{"formula": "hexagonal BN", "case": "point defect Va_N, at the measured lattice, charge 0, spin 1/2, about Cs symmetry, nucleus: B with 2 N at 1.44 Å, with the most spin", "xc": "r2SCAN on HSE06 geometries", "remark": "in a test radical the isotropic part was over 25% off the all-electron value", "isotropic hyperfine parameter a for ¹¹B [MHz]": 302, "dipolar hyperfine coupling T of ¹¹B (A∥ = a_iso + 2T) [MHz]": 21.7}